formula  space group  functional  result
tetragonal BaCa$_4$Mg  P4/mmm  r2SCAN meta-GGA  unit cell dimension a 4.110 Å; unit-cell edge length c 15.20 Å; ρ$_{calc}$ 2.083 g/cm^3; mean nearest-neighbour (NN) spacing 3.712 Å; average bond length from Ca to its 13 closest atoms 3.968 Å
cubic MgBe$_3$Se$_4$  P$\bar{4}$3m  PET-OMAD-S (machine-learned potential)  incompressibility 67 GPa